DFT results

Within DFT (r2SCAN), CoPdCu₂N (space group P4/mmm) (-4.5% isotropic strain within the (001) plane) (remark: doubtful: the cells may be in different spin or electronic states, so their differences needn't come from the stated change) is found to have an E(ε) − E(0) of 31.74 meV/atom.